Computed values

harmonic transition-state theory on r2SCAN+rVV10//rev-vdW-DF2 gives SiH2Cl2* → SiHCl2* + H* on Si-terminated RhSi(011) (MnP type, b < a < c) with 8.8 Cl nm⁻² preadsorbed (lateral cell area: 1.58 nm²) (remark: the same calculation in rev-vdW-DF2 missed its lab check on clean surfaces' barriers; the layer rearranges into a higher form than its reference, and a lower one may exist; an adsorbed state may be short-lived) a log10 of the backward rate constant in s⁻¹ (300 °C, per site at unit coverages) of 0.5.